Simulation summary

Compound  Case  Functional  Remark  Core-level C 1s binding-energy shift (relative to C bonded to 3 H and C in gaseous hexyne) [eV]
α-cristobalite SiO2(101) with 4.9 single silanols per nm²  C atom (in a molecule with no bond to the surface; bonded to 3 H and C; one of 2 alike) of intact adsorbed 3-hexyne, coverage 0.61 per nm²  HSE06 ΔSCF on r²SCAN+rVV10 geometries  not checked against measurements  -0.46